Calculated properties

formula	functional	shortest bond from adsorbate O to surface Ir [Å]	shortest bond from adsorbate C to surface Ir [Å]	longest O-C bond length within the adsorbate [Å]	longest C-C bond length within the adsorbate [Å]	longest C-F bond length within the adsorbate [Å]
CF3C(O)2CHC(CF3)O on Ir(211)	rev-vdW-DF2	1.95	2.12	1.41	1.56	1.35